Q: What does r²SCAN-D4//ωB97X-D3(BJ) give for the gas-phase dissociative ionization e⁻ + GeH3(vinyl) → GeH3⁺ + C2H3 + 2 e⁻ (remark: not checked against measurements)?
A: The thermodynamic threshold energy at 0 K is 11.52 eV.

Q: What does HSE06 on r²SCAN geometries give for an In atom (bonded to 6 O; to 5 O without the defect; 3.42 Å from the defect) at an O vacancy holding two H (charge 0; as two H on metals; the missing O was bonded to 2 In and 2 Zn; nearest metals In at 1.9 Å, In at 2.2 Å, Zn at 2.3 Å, Zn at 2.3 Å and Ga at 3.4 Å) in low-density a-InGaZnO4 (ρ = 5.24 g/cm³) (remark: such values missed their lab check, which had only other elements; a learned potential made the glass; the sign means little, as η is near 1)?
A: The ¹¹⁵In quadrupolar coupling constant C_Q is 236 MHz.

Q: What does binary-encounter-Bethe (BEB) theory on Hartree-Fock orbitals with an ωB97M-V threshold give for gaseous CHF2CH2 (name: 2,2-difluoroethyl radical) (remark: not checked against measurements)?
A: The total electron impact ionisation cross-section at 12 eV is 0.109 Å², the total electron impact ionisation cross-section at 15 eV is 0.297 Å², the total electron impact ionisation cross-section at 20 eV is 1.01 Å², the total electron impact ionisation cross-section at 30 eV is 2.90 Å², the total electron impact ionisation cross-section at 50 eV is 4.99 Å² and the total electron impact ionisation cross-section at 70 eV is 5.80 Å².

Q: What does PBEsol ΔSCF on r²SCAN+rVV10 geometries give for a C atom (bonded to 3 H and C; one of 2 alike) of intact adsorbed HNEt2 on clean Si(100)-p(2×2) with buckled dimers (adsorbed at an areal density of 0.85/nm²) (remark: not checked against measurements)?
A: The core-level C 1s binding-energy shift (relative to C bonded to 3 H and C in gaseous HNEt2) is 0.00 eV.

Task: estimate the r2SCAN meta-GGA result for Al at a Σ = 13 (510)[001] symmetric tilt GB in body-centred cubic Mo (1 solute atom per 0.76 nm²) (remark: only its sign was checked against measurements).
Answer: free-surface minus interface segregation energy per solute atom (Rice-Wang, negative = embrittling), with the most stable site on either fracture surface -0.99 eV and W_sep(segregated) − W_sep(clean), solute at the lowest-energy site on either fracture surface -0.21 J/m^2

Task: estimate the scalar-relativistic PBE0 result for an isolated pair of neutral Mn and Y atoms (lowest electronic state found, head-on collision, by centre-of-mass energy) (remark: not checked against measurements).
Answer: apsis of the collision at 1 eV 1.889 Å, apsis of the collision at 3 eV 1.684 Å, apsis of the collision at 10 eV 1.460 Å, apsis of the collision at 30 eV 1.246 Å, apsis of the collision at 100 eV 1.006 Å and apsis of the collision at 300 eV 0.800 Å

Q: What does PBE0-D3(BJ)//ωB97X-D3(BJ) give for the gas-phase EI fragmentation pathway TaOF3 + e⁻ → TaF3 + O⁺ + 2e⁻ (remark: not checked against measurements)?
A: The thermodynamic threshold energy at 0 K is 21.73 eV.

Q: What does r²SCAN+rVV10 give for an F atom (in F5W; bonded to W) of the adsorbed product of the step WF6 → WF5* + F* on clean W(110) (adsorbed at an areal density of 0.88/nm²) (remark: the product may have lower forms)?
A: The internuclear distance of the fluorine-tungsten bond is 1.91 Å and the height h above the top non-H atom of the adsorbate-free slab is 4.0 Å.

Task: estimate the HSE06 on r²SCAN geometries result for an H atom (neighbours Ga at 1.71 Å (which has 3 O), In at 1.96 Å (5 O); nearest O at 2.74 and 2.80 Å) at an O vacancy holding one H (charge +1; as H on metal; the missing O was bonded to 3 In and 1 Ga; nearest metals In at 2.0 Å, Ga at 2.0 Å, In at 2.7 Å, In at 3.3 Å and Ga at 3.6 Å) in amorphous InGaZnO_x (In/Ga/Zn molar ratio 2/1/1) (remark: such values missed their lab check, which had only other elements; a learned potential made the glass).
Answer: ²H C_Q 0.053 MHz and quadrupole asymmetry parameter η 0.43

Task: estimate the rev-vdW-DF2 result for AlClI2 on Al/Co-terminated CoAl(110) (remark: this method missed its lab check on binding energies; an adsorbate has partly split; some starts fell apart, so it may be short-lived).
Answer: harmonic ΔG_ads at 200 °C, 10 Pa -2.14 eV, harmonic ΔG_ads at 300 °C, 10 Pa -1.87 eV and harmonic ΔG_ads at 400 °C, 10 Pa -1.59 eV

Q: What does binary-encounter-Bethe (BEB) theory on Hartree-Fock orbitals with an ωB97M-V threshold give for gaseous TeCl(SMe) (name: chloro(methanethiolato)tellurium) (remark: not checked against measurements)?
A: The Maxwell-averaged electron ionisation rate coefficient ⟨σv⟩ at T_e = 2 eV is 6.8e-16 m³/s, the Maxwell-averaged electron ionisation rate coefficient ⟨σv⟩ at T_e = 3 eV is 4.6e-15 m³/s, the Maxwell-averaged electron ionisation rate coefficient ⟨σv⟩ at T_e = 5 eV is 2.6e-14 m³/s and the Maxwell-averaged electron ionisation rate coefficient ⟨σv⟩ at T_e = 10 eV is 1.2e-13 m³/s.

Q: What does transition-state theory on rev-vdW-DF2//r²SCAN+rVV10 give for the reaction O-H* + Mo(PhEt)2 → O-Mo(PhEt)(PhEt·H)* (Mo(PhEt)2 = bis(ethylbenzene)molybdenum) at a full inhibitor layer of (dimethylamino)trimethylsilane (bound by SiMe3(NMe2) + H* → SiC3H9* + C2H7N; 2.8 per nm²), less one molecule per cell, on amorphous SiO2 with 4.1 OH/nm² (at a gas pressure of 10 Pa, in a 1.45 nm² simulation cell) (remark: not checked against measurements; a spectator ligand has slipped on or left its metal; from a constrained structure, not a true saddle; one patch of a glass that a learned potential made; the slab has a lower form; with estimated vibrations)?
A: The log10 of the net rate per site in s⁻¹ at 150 °C, ignoring competing reactions is -23.6, the log10 of the net rate per site in s⁻¹ at 250 °C, ignoring competing reactions is -19.5 and the log10 of the net rate per site in s⁻¹ at 350 °C, ignoring competing reactions is -17.6.

Task: estimate the a collision-limit estimate on PBE0-D3(BJ) result for the gas-phase reaction TiPh(NMe2)3 → Ti(NMe2)3 + Ph (remark: not checked against measurements).
Answer: log₁₀ of the upper-bound high-pressure-limit rate coefficient in s⁻¹ at 200 °C -14.6, log₁₀ of the upper-bound high-pressure-limit rate coefficient in s⁻¹ at 300 °C -8.7 and log₁₀ of the upper-bound high-pressure-limit rate coefficient in s⁻¹ at 400 °C -4.5

Q: What does rev-vdW-DF2 give for Ga in place of one Mo atom 4.1 Å below the Si-terminated Mo3Si(110) surface (remark: this method missed its lab check on pure metals)?
A: The E_form(Ga_Mo) with respect to GaH3(g) − 3/2 H2(g) and solid Mo is 0.00 eV.

Q: What does RPBE//rev-vdW-DF2 give for SiH2N(CH3)2 adsorbed on Si/Ti-terminated C54-TiSi2(131) (axes a < b < c) (remark: the same calculation in rev-vdW-DF2 missed its lab check)?
A: The E_f (vs. CH4(g), NH3(g), SiH4(g), H2(g)) is 0.94 eV.

Q: What does r²SCAN+rVV10 give for the reaction In* + F* + Ga(NMe2)3(g) → In(NMe2)* + GaF(NMe2)2(g) at a top In atom (originally bonded to 3 O and 3 F) on fluorinated (111) surface of cubic bixbyite In2O3, 3.4 F atoms/nm² (simulation cell with a 1.78 nm² cross-section parallel to the surface) (remark: not checked against measurements)?
A: The reaction energy ΔE for taking up the ligand is 0.06 eV.

Q: What does r2SCAN meta-GGA give for H interstitial in 1:1:2 (In:Ga:Zn) amorphous In-Ga-Zn oxide (-1 charge state, Zn–OH–Ga hydroxyl, d(Zn–O) = 1.93 Å, d(Ga–O) = 1.99 Å, d(H···O) = 1.62 Å to the next O) (remark: a learned potential made the glass; this method's wavenumbers just missed their lab check)?
A: The harmonic wavenumber of the O–H stretching mode is 3150 cm^-1, the O–H bond length is 0.991 Å and the Bader net charge on hydrogen is 0.60 e.

Task: estimate the r2SCAN meta-GGA result for one added water molecule (whole or as two hydroxyls) in amorphous In-Ga oxide (In:Ga = 1:1) (at a site beside a void where it rests at charge 0 as two hydroxyls, with O bonded to In at 2.15 Å, Ga at 2.19 Å, In at 2.34 Å, and O bonded to In at 2.21 Å, In at 2.29 Å, Fermi level at the conduction band minimum, against water vapour) (remark: a learned potential made the glass; not checked against measurements, and a related check on crystals missed; without dispersion; one site in one model).
Answer: E_form, charge state 0 -1.22 eV

Task: estimate the r2SCAN meta-GGA result for interstitial hydrogen near the 4H-SiC(1-100)/SiO2 interface (0.1 Å into the 4H-SiC from interface 1, bonded to 1 O at charge +1, bonded to 1 O at charge -1, Fermi level at the VBM of 4H-SiC, against H2 molecules) (remark: one site in one model; the H stays a proton, with its electrons on the stack's own atoms; its depth differs with its charge; not checked against measurements).
Answer: E_form(q = -1) 2.82 eV

Q: What does r²SCAN on HSE06 geometries give for a substitutional vanadium impurity at the Zn site in B4 ZnO (charge +2, spin 1/2, about Cs symmetry, nucleus: Zn with 4 O at 1.94 to 2.10 Å, 3.28 Å from the atom with the most spin, mean of 4 alike)?
A: The ⁶⁷Zn quadrupolar coupling constant C_Q is 22.5 MHz and the ∫(ρ↑ − ρ↓) dV over the atom's Voronoi cell is 0.003 electrons.

Q: What does HSE06 + Boltzmann transport with a constant mean free path give for tetragonal CaAu2Ge2 (space group I4/mmm) (r2SCAN-optimized geometry) (remark: the same calculation in r2SCAN missed its lab check)?
A: The apparent Hall density at T = 295 K based on the magnitude of the average R_H is 8.09 ×10²² cm⁻³ and the 295 K Hall mobility per nm of MFP is 0.535 cm²/Vs.

Q: What does r²SCAN+rVV10//rev-vdW-DF2 give for SiOC(CH3)(CHC(CH3)(O))* → acac* + Si* on the Ru(0001) surface (acac: acetylacetonate) (remark: the same calculation in rev-vdW-DF2 missed its lab check)?
A: The activation energy from the adsorbed reactant is 0.56 eV.

Q: What does ωB97M-V//ωB97X-D3(BJ) give for the gas-phase ionizing electron–SnOI2 collision yielding O + SnI2⁺ + 2e with the ion in a rearranged structure (remark: not checked against measurements)?
A: The thermodynamic threshold energy at 0 K is 11.20 eV.

Task: estimate the r²SCAN+rVV10 result for the reaction ZrCl3* + F* → Zr vacancy + ZrFCl3(g) at a top Zr atom (originally bonded to 6 F) on (-111) surface of β-ZrF4 (simulation cell with a 1.80 nm² cross-section parallel to the surface) (remark: not checked against measurements; a state may be metastable).
Answer: ΔE_des of the etch product 2.08 eV